DFT results

Formula, Space group, System, Functional, Remark, Result
ZrIrPdAl, "F-43m, no. 216", -, PBEsol, without LO-TO splitting, highest zone-center phonon frequency 257 cm-1
Ag2ZnF5(010) slab, "Cmcm, no. 63", 10.8 Å thick layer, HSE06, -, work function 8.0 eV
Pt3Ag, "C2/m, no. 12", "neutral platinum on the silver site (Pt_Ag), Ag-rich limit, 36-atom supercell", PBEsol, doubtful: it relaxed to a cell whose proportions differ from the given one's by over 8%, formation energy 0.1 eV
InGa3AsSb3, "Amm2, no. 38", -, B3PW91, -, calculated band gap 0.8 eV
Mn2Al3Si2, "Cm, no. 8", "neutral aluminum self-interstitial (Al_i), 35-atom cell, chemical potentials of the pure elements", MACE-MPA-0 (machine-learned potential), -, formation energy 0.9 eV
TaSnSe4, "C2/m, no. 12", -, rVV10, -, volume 26 Å³/atom
W2TiSiC4, "P3m1, no. 156", "boron-for-carbon substitution (B_C) (next to 4 W), on 1 of 16 sublattice sites", r2SCAN, -, substitution energy 0.5 eV
Mn5B2Ge, "Fmmm, no. 69", "neutral boron on the germanium site (B_Ge), 32-atom cell, chemical potentials of the pure elements", MACE-MPA-0 (machine-learned potential), -, formation energy -0.4 eV